[r²SCAN+rVV10] polar o-phase (Pca21) HfO₂ (011) film with 8 layers of metal ions and vacuum on both sides, polar axis c, at +1.5% biaxial strain, with 1 × (OH⁻ added on the positive face and H⁺ added on the negative face) per 38 Å² cell (remark: not checked against measurements): effective coordination number (ECN) in cation layer 1, counting from the positively polarised face = 5.5, effective coordination number (ECN) in cation layer 2, counting from the positively polarised face = 6.5, effective coordination number (ECN) in cation layer 3, counting from the positively polarised face = 6.8, effective coordination number (ECN) in cation layer 4, counting from the positively polarised face = 6.7, effective coordination number (ECN) in cation layer 5, counting from the positively polarised face = 6.7, effective coordination number (ECN) in cation layer 6, counting from the positively polarised face = 6.6
[r²SCAN+rVV10] unsupported 8-cation-layer ZrO₂ (011) slab cleaved from the antipolar Pbca phase, indexed on a 10.1 × 5.3 × 5.1 Å cell, with 6 H2O taken up on each face per 74 Å² cell (remark: not checked against measurements): effective coordination number (ECN) in cation layer 1 from the surface, top and bottom averaged = 6.5, effective coordination number (ECN) in cation layer 2 from the surface, top and bottom averaged = 6.8, effective coordination number (ECN) in cation layer 3 from the surface, top and bottom averaged = 6.8, effective coordination number (ECN) in cation layer 4 from the surface, top and bottom averaged = 6.8
[r²SCAN+rVV10] a free-standing (001) film of 8 cation layers cut from tetragonal (P42/nmc) Hf0.5Zr0.5O2, indexed on a 3.6 × 3.6 × 5.2 Å cell, Hf and Zr in alternate planes, with 2 × (O replaced by 2 F) on each face per 26 Å² cell (remark: not checked against measurements; the film left that phase as it relaxed, and what it became depends on the search): effective coordination number (ECN) in cation layer 1 from the surface, top and bottom averaged = 7.65, effective coordination number (ECN) in cation layer 2 from the surface, top and bottom averaged = 6.75, effective coordination number (ECN) in cation layer 3 from the surface, top and bottom averaged = 7.25, effective coordination number (ECN) in cation layer 4 from the surface, top and bottom averaged = 7.1